Computed values

KH3As4O12 (P1)
functional: r2SCAN shifted to the HSE06 gap
refractive index at long wavelengths: 1.69
electronic permittivity: 2.86
refractive index at 589 nm: 1.71
birefringence at long wavelengths: 0.032
birefringence at 589 nm: 0.031
Abbe number: 52

MoSAt (F-43m)
functional: r2SCAN shifted to the HSE06 gap+SOC
refractive index at long wavelengths: 3.27
electronic permittivity: 10.7
refractive index at 589 nm: 3.99
onset of direct absorption at 1 per μm: 1.75 eV
calculated onset above band gap: 0.87 eV
onset of direct absorption at 10 per μm: 1.99 eV

FeNa5F8 (Cmmm, orthorhombic)
functional: r2SCAN+U shifted to the HSE06 gap
refractive index at long wavelengths: 1.35
electronic permittivity: 1.83
refractive index at 589 nm: 1.36
birefringence at long wavelengths: 0.013
birefringence at 589 nm: 0.015
Abbe number: 61

Cu2AgF8 (P21/c, monoclinic)
functional: r2SCAN shifted to the HSE06 gap
refractive index at long wavelengths: 1.98
electronic permittivity: 3.91
refractive index at 589 nm: 2.18
birefringence at long wavelengths: 0.534
birefringence at 589 nm: 0.702
onset of direct absorption at 1 per μm: 2.60 eV

Sm(NO3)3·6H2O (P-1)
functional: r2SCAN+rVV10 shifted to the HSE06 gap
refractive index at long wavelengths: 1.58
electronic permittivity: 2.48
refractive index at 589 nm: 1.59
birefringence at long wavelengths: 0.123
birefringence at 589 nm: 0.130
Abbe number: 48
observed: refractive index = 1.55 (at 589 nm)

BiAlNi2Ti2 (I-42d, tetragonal)
functional: r2SCAN shifted to the HSE06 gap
refractive index at long wavelengths: 4.77
electronic permittivity: 22.8
refractive index at 589 nm: 4.57
birefringence at long wavelengths: 0.033
birefringence at 589 nm: 0.598
onset of direct absorption at 1 per μm: 1.00 eV

SnAg2GeBr6 (R3, rhombohedral)
functional: r2SCAN+rVV10 shifted to the HSE06 gap
refractive index at long wavelengths: 2.25
electronic permittivity: 5.05
refractive index at 589 nm: 2.40
birefringence at long wavelengths: 0.018
birefringence at 589 nm: 0.027
Abbe number: 9.9

Li2O2 (P-62m)
functional: r2SCAN shifted to the HSE06 gap
refractive index at long wavelengths: 1.63
electronic permittivity: 2.65
refractive index at 589 nm: 1.64
birefringence at long wavelengths: 0.347
birefringence at 589 nm: 0.363
Abbe number: 64

Cs3Nb2Br9 (P63/mmc)
functional: r2SCAN+rVV10 shifted to the HSE06 gap
refractive index at long wavelengths: 2.24
electronic permittivity: 5.02
refractive index at 589 nm: 1.96
birefringence at long wavelengths: 0.599
birefringence at 589 nm: 0.101
onset of direct absorption at 1 per μm: 1.21 eV

La2SiAt2 (P-3m1)
functional: r2SCAN shifted to the HSE06 gap+SOC
refractive index at long wavelengths: 3.59
electronic permittivity: 12.9
refractive index at 589 nm: 2.37
birefringence at long wavelengths: 0.848
birefringence at 589 nm: 0.900
onset of direct absorption at 1 per μm: 0.62 eV

Th2LiRb3S6 (C2/m, monoclinic)
functional: r2SCAN+rVV10 shifted to the HSE06 gap
refractive index at long wavelengths: 2.12
electronic permittivity: 4.49
refractive index at 589 nm: 2.21
birefringence at long wavelengths: 0.083
birefringence at 589 nm: 0.104
Abbe number: 16

C11H14O3 (P1, triclinic)
functional: r2SCAN+rVV10 shifted to the HSE06 gap
refractive index at long wavelengths: 1.64
electronic permittivity: 2.70
refractive index at 589 nm: 1.66
birefringence at long wavelengths: 0.069
birefringence at 589 nm: 0.078
Abbe number: 52

BiAgRbF5 (C2/c, monoclinic)
functional: r2SCAN shifted to the HSE06 gap
refractive index at long wavelengths: 1.60
electronic permittivity: 2.55
refractive index at 589 nm: 1.62
birefringence at long wavelengths: 0.033
birefringence at 589 nm: 0.036
Abbe number: 37

Cu2K3Cl9 (P-3m1, trigonal)
functional: r2SCAN shifted to the HSE06 gap
refractive index at long wavelengths: 2.62
electronic permittivity: 6.88
refractive index at 589 nm: 2.85
birefringence at long wavelengths: 0.004
birefringence at 589 nm: 0.134
onset of direct absorption at 1 per μm: 1.32 eV

U3CeTl2O12 (R-3m, rhombohedral)
functional: r2SCAN shifted to the HSE06 gap+SOC
refractive index at long wavelengths: 2.05
electronic permittivity: 4.18
refractive index at 589 nm: 2.13
birefringence at long wavelengths: 0.044
birefringence at 589 nm: 0.042
Abbe number: 16

V3CaO7 (Pnma, orthorhombic)
functional: r2SCAN+U shifted to the HSE06 gap
refractive index at long wavelengths: 1.94
electronic permittivity: 3.76
refractive index at 589 nm: 1.98
birefringence at long wavelengths: 0.229
birefringence at 589 nm: 0.240
Abbe number: 32

Rb2CeAu2Se4 (C2/m)
functional: r2SCAN+rVV10 shifted to the HSE06 gap
refractive index at long wavelengths: 2.79
electronic permittivity: 7.76
refractive index at 589 nm: 3.12
birefringence at long wavelengths: 0.469
birefringence at 589 nm: 0.694
onset of direct absorption at 1 per μm: 1.09 eV

TlNaS3 (Cm, monoclinic)
functional: r2SCAN+rVV10 shifted to the HSE06 gap
refractive index at long wavelengths: 2.49
electronic permittivity: 6.22
refractive index at 589 nm: 3.01
birefringence at long wavelengths: 0.394
birefringence at 589 nm: 0.558
onset of direct absorption at 1 per μm: 2.13 eV

Al2PbSe2S2 (Cccm, orthorhombic)
functional: r2SCAN shifted to the HSE06 gap+SOC
refractive index at long wavelengths: 2.64
electronic permittivity: 6.97
refractive index at 589 nm: 2.93
birefringence at long wavelengths: 0.164
birefringence at 589 nm: 0.318
onset of direct absorption at 1 per μm: 2.56 eV

PbCuC2O6 (P-1, triclinic)
functional: r2SCAN shifted to the HSE06 gap
refractive index at long wavelengths: 1.87
electronic permittivity: 3.51
refractive index at 589 nm: 1.92
birefringence at long wavelengths: 0.254
birefringence at 589 nm: 0.284
Abbe number: 25

kasolite (PbUSiO6·H2O)
functional: r2SCAN shifted to the HSE06 gap
refractive index at long wavelengths: 1.92
electronic permittivity: 3.68
refractive index at 589 nm: 1.96
birefringence at long wavelengths: 0.098
birefringence at 589 nm: 0.088
Abbe number: 27
observed: refractive index = 1.91 (kasolite, at 589 nm)

NaUIBr4 (C2/m)
functional: r2SCAN+U shifted to the HSE06 gap
refractive index at long wavelengths: 1.76
electronic permittivity: 3.10
refractive index at 589 nm: 1.81
birefringence at long wavelengths: 0.058
birefringence at 589 nm: 0.076
Abbe number: 18

ZnTlCsCl4 (P21/m, monoclinic)
functional: r2SCAN+rVV10 shifted to the HSE06 gap
refractive index at long wavelengths: 1.81
electronic permittivity: 3.29
refractive index at 589 nm: 1.85
birefringence at long wavelengths: 0.035
birefringence at 589 nm: 0.039
Abbe number: 31

C11H8IN3O2 (P-1, triclinic)
functional: r2SCAN+rVV10 shifted to the HSE06 gap
refractive index at long wavelengths: 1.82
electronic permittivity: 3.31
refractive index at 589 nm: 1.88
birefringence at long wavelengths: 0.521
birefringence at 589 nm: 0.584
Abbe number: 19

AlCoF5 (C2/m, monoclinic)
functional: r2SCAN+U shifted to the HSE06 gap
refractive index at long wavelengths: 1.43
electronic permittivity: 2.05
refractive index at 589 nm: 1.44
birefringence at long wavelengths: 0.018
birefringence at 589 nm: 0.019
Abbe number: 94

Na3AlSb2 (Ibam)
functional: r2SCAN+rVV10 shifted to the HSE06 gap
refractive index at long wavelengths: 2.94
electronic permittivity: 8.67
refractive index at 589 nm: 3.88
birefringence at long wavelengths: 0.227
birefringence at 589 nm: 0.439
onset of direct absorption at 1 per μm: 1.65 eV

UO5As (C2/c, monoclinic)
functional: r2SCAN+U shifted to the HSE06 gap
refractive index at long wavelengths: 1.85
electronic permittivity: 3.40
refractive index at 589 nm: 1.88
birefringence at long wavelengths: 0.129
birefringence at 589 nm: 0.141
Abbe number: 33

AmCr2F12 (P-1, triclinic)
functional: r2SCAN+U+rVV10 shifted to the HSE06 gap
refractive index at long wavelengths: 1.86
electronic permittivity: 3.47
birefringence at long wavelengths: 0.335
birefringence at 589 nm: 1.124
onset of direct absorption at 1 per μm: 1.90 eV
calculated onset above band gap: 0.04 eV

BaSi7N10 (Pc, monoclinic)
functional: r2SCAN shifted to the HSE06 gap
refractive index at long wavelengths: 1.97
electronic permittivity: 3.89
refractive index at 589 nm: 2.00
birefringence at long wavelengths: 0.015
birefringence at 589 nm: 0.016
Abbe number: 45

cesium chlorochromate (Pnma, orthorhombic)
functional: r2SCAN shifted to the HSE06 gap
refractive index at long wavelengths: 1.83
electronic permittivity: 3.34
refractive index at 589 nm: 1.88
birefringence at long wavelengths: 0.085
birefringence at 589 nm: 0.093
Abbe number: 23

BiLu3O3 (C2/m, monoclinic)
functional: r2SCAN shifted to the HSE06 gap+SOC
refractive index at long wavelengths: 3.13
electronic permittivity: 9.77
refractive index at 589 nm: 3.05
birefringence at long wavelengths: 0.873
birefringence at 589 nm: 0.582
onset of direct absorption at 1 per μm: 0.97 eV

AgC2O2 (P21/c, monoclinic)
functional: r2SCAN+rVV10 shifted to the HSE06 gap
refractive index at long wavelengths: 2.08
electronic permittivity: 4.33
refractive index at 589 nm: 2.18
birefringence at long wavelengths: 0.393
birefringence at 589 nm: 0.465
Abbe number: 14